Simulation summary

Calculations on a C atom (in C12H33HfN4; bonded to 3 H and N; 1.6 Å above the adsorbate-free surface's top heavy atom; one of 2 alike) of reacted Hf(NEtMe)4 (turned into C12H33HfN4 (with H from the slab, on O)) on α-quartz SiO2(0001) with 9.7 geminal silanols per nm² (coverage 0.70 per nm²) with HSE06 ΔSCF on r²SCAN+rVV10 geometries (remark: not checked against measurements; other products may be lower) yield a carbon 1s core-level shift (CLS) from the C site with 3 H and one N as nearest neighbours in an isolated Hf(NEtMe)4 molecule of -0.59 eV.